First-principles data

formula; symmetry; system; method; remark; energy of formation [eV/atom]; expt.
Hf5Pb; Cmmm; -; PET-MAD-S 1.6 (machine-learned potential); -; -0.07; -
BaPb; P63/mmc; -; vdW-DF-C09; -; -0.45; BaPb (Cmcm): formation enthalpy = -36 kcal/mol (298 K)
Fe4CoGa5; P4/mmm; -; DFT-PBEsol; -; -0.16; -
Ca2ScPt7P3; I-4m2; -; r²SCAN+SOC; -; -1.12; -
NbVRu3Si2; R3m; -; TPSS; doubtful: it includes the strain energy of another functional's geometry; -0.53; -
C8H7BrS2; P-1; -; rVV10; -; -0.06; -
Pb3HgSe2Te2; R-3m; -; LAK; doubtful: it includes the strain energy of another functional's geometry; -0.32; -
ordered AgZnAl0.5Ga0.5Te3; P1; -; PET-OMAD-S+D3(BJ) (machine-learned potential); -; -0.19; -
HgPt5Pd2; I4/mmm; -; DFT-HSE06; -; -0.06; -
MgNiPtIn; P4/mmm; -; DFT-PBEsol; -; -0.43; -
In7Te; Fm-3m; -; r²SCAN+SOC; doubtful: it includes the strain energy of another functional's geometry; -0.02; -
LaAgZn2Si; Imm2; -; DFT-PBEsol; -; -0.44; -
Sr2Cu2SiGe3; Amm2; -; OFR2; doubtful: it includes the strain energy of another functional's geometry; -0.43; -
Ti6MoSb2; P-62m; -; PET-OMat-S (machine-learned potential); -; -0.28; -
ZrTa2Fe3; P4/mmm; in the ferromagnetic phase; DFT-PBEsol; -; -0.20; -
ZrTaNbSb; I4/mmm; -; DFT-r2SCAN; -; -0.27; -
BaCuTeO6; P-31c; -; DFT-r2SCAN; -; -1.44; -
Ge3Bi2Se3Te3; R3m; -; rev-vdW-DF2; -; -0.18; -
CsClF2; R-3m; -; PET-MAD-S 1.6 (machine-learned potential); -; -1.81; -
Ca2LaBiO6; R-3; -; TM; -; -2.48; -
double perovskite Sr2CuWO6; -; -; DFT-r2SCAN; -; -2.50; -
La2YAg; I4/mmm; -; PET-OMat-S (machine-learned potential); -; -0.14; -
SnF2O3S2; P3121; -; r²SCAN+D3(BJ); -; -1.26; -
DyPdAl2; Cmcm; -; DFT-r2SCAN; doubtful: it includes the strain energy of another functional's geometry; -0.82; -
URhGa; P-62m; -; DFT (LDA); doubtful: it includes the strain energy of another functional's geometry; -0.42; -
Lu3CP; Cmcm; -; r²SCAN-L; doubtful: it includes the strain energy of another functional's geometry; -0.92; -
ZrCdMg2; P4/mmm; -; DFT-HSE06; -; -0.06; -
Te2BiAsCl2; Cm; -; PET-MAD-S 1.6+D3(BJ) (machine-learned potential); -; -0.57; -
Mn3FePt4; P4/mmm; -; DFT-PBEsol; not the ground state; -0.21; -
HfSnTe4; Cmc21; -; r²SCAN+rVV10; -; -0.56; -
ordered Hf1.5Ti0.5BiAs; P-6m2; -; DFT-HSE06; doubtful: it includes the strain energy of another functional's geometry; -0.73; -
W2GaC; P63/mmc; -; BLYP; -; 0.11; -